| Crystal | Space group | Case | Functional | Remark | Result | experiment |
|---|---|---|---|---|---|---|
| BTaO4 | F-43m | - | HSE06 | - | formation energy -2.67 eV per atom | - |
| Cd4Zn4S7Se | P3m1 | - | PET-OMAD-S (machine-learned potential) | without LO-TO splitting | highest zone-center phonon frequency 335 cm⁻¹ | - |
| Zr2PdZn3In2 | P-4m2 | - | LAK | doubtful: it includes the strain energy of another functional's geometry | formation energy -0.21 eV per atom | - |
| calcium nitride chloride | P6_3/mmc | - | DD-RSH-CAM | - | calculated band gap 4.46 eV | - |
| ordered Hf0.75Ti0.25C | Pmmm | - | r²SCAN | - | volume 11.9 Å³ per atom | - |
| Ga4CO4 | Cmc2_1 | - | r2SCAN+D4 | - | mean electron effective mass 0.28 electron masses | - |
| LaMnSbO6 | P312 | (10-10) biaxial strain, ε = -1% | B3PW91 | - | calculated band gap 4.34 eV | - |
| Cu3N | Pm-3m | - | CAM-B3LYP | - | calculated smallest direct gap 4.482 eV | Cu3N (Pm-3m): smallest direct gap = 1.77 eV (direct Tauc gap, N-rich film sputtered in N2+Ar at 3.5 Pa, surface oxidised, transmission) |
| HfSnO4 | Cmmm | - | PBEsol | - | calculated smallest direct gap 2.312 eV | - |
| CaCd5P4 | P-3m1 | on the lattice of CaMg5P4 | r²SCAN | - | calculated band gap 0.28 eV | - |
| Ag2CdGeS2Te2 | Fmm2 | - | BEEF-vdW | - | volume 29.0 Å³ per atom | - |
| Ca3BBiO3 | P6_3/mmc | lattice parameters set to Ca3BSbO3 values | r2SCAN+D4 | - | static dielectric constant 12.3 | - |
| ScNbB2 | Amm2 | - | RPA@r2SCAN | - | formation energy -0.65 eV per atom | - |
| KInSi | P-6m2 | - | PBEsol | - | lowest optical phonon at the zone centre (negative if imaginary) 74.13 cm⁻¹ | - |
| AuSn2 | Pnnm | - | PBEsol | - | lowest optical phonon at the zone centre (negative if imaginary) 45.97 cm⁻¹ | - |
| Nb8Ta3W | C2/m | - | PBEsol | - | density of states within about 0.4 eV of the Fermi level 1.269 states/eV per atom; highest zone-centre vibration of the computed cell 211.9 cm⁻¹; energy of mixing from Nb2W and Nb2Ta in the I4/mmm structure 4.045 meV/atom | - |
| γ′-trinickel aluminide | - | +2% uniaxial deformation along [001] | r²SCAN | - | density 7.649 g/cm³; mean distance to the nearest neighbour 2.476 Å; shortest distance from Ni to its first shell of neighbours 2.476 Å; longest distance from Ni to its first shell of neighbours 2.510 Å; mean transverse strain -0.713 % | unstrained Ni3Al (Pm-3m): density = 7.5 g/cm³ |
| Nb2TiNi | P4mm | - | mBEEF | - | volume 15.6 Å³ per atom | - |
| Mg4SnTe5 | I4/mmm | - | PBEsol | without LO-TO splitting | highest zone-center phonon frequency 214 cm⁻¹ | - |
| LaCoIrGe2 | I-4m2 | - | HSE06 | without LO-TO splitting | highest zone-center phonon frequency 272 cm⁻¹ | - |
| Mg3Zr | P4/mmm | - | PET-OMAD-S (machine-learned potential) | without LO-TO splitting | highest zone-center phonon frequency 255 cm⁻¹ | - |
| AuRhO2 | R-3m | lattice parameters set to AuCoO2 values | r²SCAN | - | mean distance to the nearest neighbour 1.976 Å; mean distance from the Rh site to its 6 nearest neighbours 1.971 Å | - |
| HfZr2TiO8 | Imm2 | - | PBEsol | - | calculated band gap 2.59 eV | - |
| InAl4SbAs4 | Imm2 | - | MS-B86bl | - | mean electron effective mass 0.14 electron masses | - |